{"formula": "amorphous HfO2 between Ti3AlC(001) electrodes", "case": "added Al atom (bonded to 4 O at 1.74 to 1.81 Å; 2.9 Å into the amorphous HfO2 from the electrode's outer plane) at Al on Hf's site (2.9 Å into the amorphous HfO2 from the electrode's outer plane) in a stack", "xc": "r2SCAN ΔSCF", "remark": "atoms' shifts narrowly missed their lab check; one small model of the interface; includes a wider rearrangement of the stack; the stack's own moments are left out", "Fermi-level-referenced Al 2p binding energy (calibrated with one measured line) [eV]": 75.62}